Computed values

Within HSEsol+SOC, HfZrBi (space group I4mm, no. 107) is found to have a calculated bandgap of 0.00 eV.